* (111) surface of CaF₂, reaction Ca* + 2 F* + Hhfac(g) → Ca vacancy + CaF(hfac)(g) + HF(g) at a top Ca atom (originally bonded to 7 F), in-plane supercell area: 1.52 nm2: ωB97M-V//r²SCAN+rVV10 (remark: r2SCAN+rVV10 missed its lab check on which materials etch) overall reaction energy, normalised to the number of atoms removed 5.76 eV
* amorphous-phase AlOF, reaction Al* + 3 F* + HCOOH(g) → Al vacancy + AlF2(HCOO)(g) + HF(g) at a top Al atom (originally bonded to 4 F and 2 O), on a reconstructed surface, cell area 1.39 nm²: RPBE//r²SCAN+rVV10 (remark: r2SCAN+rVV10 missed its lab check on which materials etch; one site of one small amorphous model) overall reaction energy, normalised to the number of atoms removed 2.87 eV
* surface-fluorinated β-Ga₂O₃(010), 11.6 F nm⁻², reaction Ga* + 3 F* + NMe3(g) → Ga vacancy + GaF3(NMe3)(g) at a top Ga atom (originally bonded to 3 F and 2 O), in-plane supercell area: 1.37 nm2: ωB97M-V//r²SCAN+rVV10 (remark: not checked against measurements; the surface is metastable, as it has a lower form) overall reaction energy, normalised to the number of atoms removed 2.94 eV
* fluorinated anatase TiO₂(101), with 10.3 F per nm², reaction Ti* + 4 F* + Hacac(g) → Ti vacancy + TiF3(acac)(g) + HF(g) at a top Ti atom (originally bonded to 4 O and 2 F), in-plane supercell area: 1.16 nm2: RPBE//r²SCAN+rVV10 (remark: r2SCAN+rVV10 missed its lab check on which materials etch) overall reaction energy, normalised to the number of atoms removed 1.49 eV
* CuCl₂ (bulk) (C2/m), etch reaction CuCl2(s) + 2 Hdmae(g) → Cu(dmae)2(g) + 2 HCl(g) (dmae = 2-dimethylaminoethoxide): rev-vdW-DF2//r²SCAN+rVV10 (remark: only r2SCAN+rVV10 has a lab check's verdict) overall reaction energy, normalised to the number of atoms removed 1.72 eV
* (101̄4) surface of MgCl₂, reaction Mg* + 2 Cl* + NMe3(g) → Mg vacancy + MgCl2(NMe3)(g) at a top Mg atom (originally bonded to 5 Cl), in-plane supercell area: 1.56 nm2: ωB97M-V//r²SCAN+rVV10 (remark: not checked against measurements) overall reaction energy, normalised to the number of atoms removed 2.00 eV
* ZrF₄ (bulk) (C2/c), etch reaction ZrF4(s) + 3 CH4(g) → ZrF(CH3)3(g) + 3 HF(g): ωB97M-V//r²SCAN+rVV10 (remark: only r2SCAN+rVV10 has a lab check's verdict) overall reaction energy, normalised to the number of atoms removed 9.90 eV
* bulk ZnCl2 (Pna21), etch reaction ZnCl2(s) + H(Me2amd)(g) → ZnCl(Me2amd)(g) + HCl(g) (Me2amd = N,N'-dimethylacetamidinate): HSE06-D3(BJ)//r²SCAN+rVV10 (remark: only r2SCAN+rVV10 has a lab check's verdict) overall reaction energy, normalised to the number of atoms removed 2.12 eV
* 5-fold site of α-AlF₃(011̄2), reaction Al* + 3 F* + 3 Hhfac(g) → Al vacancy + Al(hfac)3(g) + 3 HF(g) at a top Al atom (originally bonded to 5 F), in-plane supercell area: 1.92 nm2: rev-vdW-DF2//r²SCAN+rVV10 (remark: r2SCAN+rVV10 missed its lab check on which materials etch) overall reaction energy, normalised to the number of atoms removed 3.54 eV
* amorphous-phase HfOF₂, reaction Hf* + 4 F* + 4 SiCl4(g) → Hf vacancy + HfCl4(g) + 4 SiFCl3(g) at a top Hf atom (originally bonded to 6 F), in-plane supercell area: 1.39 nm2: rev-vdW-DF2//r²SCAN+rVV10 (remark: r2SCAN+rVV10 missed its lab check on which materials etch; one site of one small amorphous model) overall reaction energy, normalised to the number of atoms removed 1.17 eV
* amorphous HfO2 with 6.7 F per nm², reaction Hf* + 4 F* + Sn(acac)2(g) → Hf vacancy + HfF3(acac)(g) + SnF(acac)(g) at a top Hf atom (originally bonded to 5 F and 1 O), 1.19 nm² cell: rev-vdW-DF2//r²SCAN+rVV10 (remark: r2SCAN+rVV10 missed its lab check on which materials etch; one patch of a glass that a learned potential made; the surface is metastable, as it has a lower form) overall reaction energy, normalised to the number of atoms removed 2.97 eV
* bulk ZrO2 (P21/c), etch reaction ZrO2(s) + 4 Hhfac(g) → Zr(hfac)4(g) + 2 H2O(g): HSE06-D3(BJ)//r²SCAN+rVV10 (remark: only r2SCAN+rVV10 has a lab check's verdict) overall reaction energy, normalised to the number of atoms removed -0.24 eV
* fluorinated α-phase Al₂O₃(0001) with 10.2 F per square nanometre, reaction Al* + 3 F* + 3 CH4(g) → Al vacancy + Al(CH3)3(g) + 3 HF(g) at a top Al atom (originally bonded to 3 F and 3 O), on a reconstructed surface, cell area 1.37 nm²: rev-vdW-DF2//r²SCAN+rVV10 (remark: r2SCAN+rVV10 missed its lab check on which materials etch; the starting site has a lower form; the surface has many rebuilt forms, and lower ones may exist) overall reaction energy, normalised to the number of atoms removed 9.76 eV
* (001) surface of SnF₄, reaction Sn* + 4 F* + 4 Hhfac(g) → Sn vacancy + Sn(hfac)4(g) + 4 HF(g) at a top Sn atom (originally bonded to 6 F), in-plane supercell area: 1.65 nm2: r²SCAN+rVV10 (remark: this method missed its lab check on which materials etch) overall reaction energy, normalised to the number of atoms removed 4.12 eV
* ZrF₄ (bulk) (C2/c), etch reaction ZrF4(s) + 3 C2H6(g) → ZrF(C2H5)3(g) + 3 HF(g): rev-vdW-DF2//r²SCAN+rVV10 (remark: only r2SCAN+rVV10 has a lab check's verdict) overall reaction energy, normalised to the number of atoms removed 9.35 eV
* (100) surface of HfF₄, reaction Hf* + 4 F* + 2 Hacnac(g) → Hf vacancy + HfF2(acnac)2(g) + 2 HF(g) (acnac = 4-iminopent-2-en-2-olate) at a top Hf atom (originally bonded to 6 F), in-plane supercell area: 1.52 nm2: ωB97M-V//r²SCAN+rVV10 (remark: r2SCAN+rVV10 missed its lab check on which materials etch) overall reaction energy, normalised to the number of atoms removed 3.30 eV